We ran DFT (r2SCAN) on YSc2Mg6 (space group P6/mmm) and found that its modulus of rigidity is 28.7 GPa, its modulus of elasticity is 70.7 GPa, its Poisson's coefficient ν is 0.23, its D_calc is 2.46 g/cm^3, its bulk modulus B is 44.0 GPa and its universal anisotropy index A^U is 0.70.

We ran r²SCAN+rVV10 on KLuSe2 (space group R-3m) and found that its mean atoms-in-molecules (AIM) basin volume for K is 20.9 Å3, its mean atoms-in-molecules (AIM) basin volume for Lu is 14.6 Å3 and its mean atoms-in-molecules (AIM) basin volume for Se is 36.9 Å3.

We ran DFT (r2SCAN) on Mg5IrAg4 (space group P4/mmm) and found that its spectral width of the hyperbolic regime is 0.00 eV and its absorptive part ε_2 of the interband dielectric function averaged from 800 to 2500 nm is 30.

We ran r²SCAN + spin-orbit coupling on hexagonal K6ZnO4 (space group P63mc, hexagonal) and found that its spin-orbit-induced spin splitting in the valence band is 5 meV and its conduction-band spin splitting Δ_c is 0.00 meV.